First-principles data

r²SCAN gives Zr$_2$RuPdSb$_2$ in I$\bar{4}$2d a mean phonon frequency ⟨ω⟩ for Zr atoms of 174 1/cm, a mean phonon frequency ⟨ω⟩ for Ru atoms of 178 1/cm, a mean phonon frequency ⟨ω⟩ for Pd atoms of 149 1/cm and a mean phonon frequency ⟨ω⟩ for Sb atoms of 147 1/cm.